According to GGA-PBEsol, orthorhombic Al6Fe5 (Immm) has a formation energy of -0.3 eV per atom.

At the HSE level, tetragonal Pt2Co (I4/mmm) (remark: doubtful: it includes the strain energy of another functional's geometry) shows a formation energy of -0.4 eV per atom.

According to PET-OMat-S (machine-learned potential), tetragonal CoRh4Ir5 (P4/mmm) has a formation energy of 0.0 eV per atom.

According to MACE-MPA-0 (machine-learned potential), hexagonal RhAuO2 (P6_3/mmc) has a formation energy of -0.6 eV per atom.

According to MACE-MPA-0 (machine-learned potential), monoclinic Pt3Pd3Ge8 (P2/m) has a formation energy of -0.3 eV per atom.

According to BEEF-vdW, CrSnO4 (I-4m2) (remark: doubtful: it includes the strain energy of another functional's geometry) has a formation energy of -1.7 eV per atom.

At the PET-MAD-S 1.6 (machine-learned potential) level, rhombohedral ScMgS2 (R-3m) shows a formation energy of -1.9 eV per atom.

At the DFT-LDA level, a 2D slab of monoclinic Ta2Te2Se (C2/m) (1 layer) (remark: doubtful: it includes the strain energy of another functional's geometry) shows a formation energy of -0.4 eV per atom.

According to BEEF-vdW, orthorhombic TiW2HfO8 (Imm2) (remark: doubtful: it includes the strain energy of another functional's geometry) has a formation energy of -2.5 eV per atom.

At the BEEF-vdW level, orthorhombic Al4CuNi4Pt (Amm2) (remark: doubtful: it includes the strain energy of another functional's geometry) shows a formation energy of -0.6 eV per atom.

According to r²SCAN, trigonal Zn3Cd4MgS8 (P3m1) has a formation energy of -0.9 eV per atom.

At the BEEF-vdW level, tetragonal Zr6C2N (P4_2/mnm) (remark: doubtful: it includes the strain energy of another functional's geometry) shows a formation energy of -0.8 eV per atom.